First-principles data

DFT (r2SCAN) gives V6MnRu [Amm2] an elastic anisotropy index Aᵁ of 1.7.
DFT (r2SCAN) predicts that Ti5RuZn4 [P4/mmm] has an elastic anisotropy index Aᵁ of 1.4.